According to RPBE//rev-vdW-DF2, AlH2(CH3)(ads) → AlH2(ads) + CH3(ads) on Al3Ti(110) with Al termination has a forward barrier E_a,fwd, referenced to the adsorbed reactant of 0.63 eV and an E_TS − E(gas-phase reactant) of -0.87 eV.
According to RPBE//rev-vdW-DF2, the reaction Al(iPr-amd)* → Al* + iPr-amd* on Co(0001) (iPr-amd: N,N'-diisopropylacetamidinate) (remark: DFT didn't follow the whole path) has a forward barrier E_a,fwd, referenced to the adsorbed reactant of 2.67 eV.
At the r2SCAN+rVV10//rev-vdW-DF2 level, the bond scission of adsorbed Ru(C2H5) that gives Ru(CH3CH)* and H* on ruthenium (10-15) (remark: the same calculation in rev-vdW-DF2 missed its lab check) shows a forward barrier E_a,fwd, referenced to the adsorbed reactant of 0.41 eV.
According to r2SCAN+rVV10//rev-vdW-DF2, the reaction Zr(N(CH3)2)* → Zr* + N(CH3)2* on Si-terminated ZrSi2(021) (axes c < a < b) (remark: the same calculation in rev-vdW-DF2 missed its lab check; the barrier may be too low, as DFT didn't follow the whole path) has a forward barrier E_a,fwd, referenced to the adsorbed reactant of 1.47 eV.